With RPBE//rev-vdW-DF2, we obtain for the reaction Sc(CH3C(O)CHC(CH2)O)(acac)* → Sc(acac)* + CH3C(O)CHC(CH2)O* on Al/Sc-terminated Al3Sc(111) (acac: acetylacetonate) (remark: this method puts whole depositions too far uphill) a reaction energy (each species adsorbed separately) of 0.25 eV. With DFT (PBEsol), we obtain for perovskite-phase BaTiO3 with 1 nitrogen and 1 fluorine co-substituted for oxygen in every 8 formula units (minimum-energy configuration among those sampled, fully optimized, Cm symmetry, a ≤ b ≤ c in pseudocubic notation) (remark: the same calculation in PBEsol on the r2SCAN+rVV10 structure missed its lab check) an optical permittivity along a of 6.19, an optical permittivity along b of 6.19 and an optical permittivity along c of 5.77. Calculations on the reaction CHNC(CH3)NC* + O* → CNC(CH3)NC* + OH* on Ni(111) with harmonic transition-state theory on RPBE//rev-vdW-DF2 yield a log10 of the forward rate constant in s⁻¹ (200 °C, per site at unit coverages) of 5.8, a log10 of the forward rate constant in s⁻¹ (300 °C, per site at unit coverages) of 7.2, a log10 of the forward rate constant in s⁻¹ (400 °C, per site at unit coverages) of 8.3 and a log10 of the backward rate constant in s⁻¹ (300 °C, per site at unit coverages) of 0.4. Calculations on the fragmentation of gaseous SiCl2(SH) into SiCl2 and SH⁻ upon electron capture with PBE0-D3(BJ)//ωB97X-D3(BJ) (remark: not checked against measurements) yield a thermochemical threshold energy at 0 K of 0.00 eV.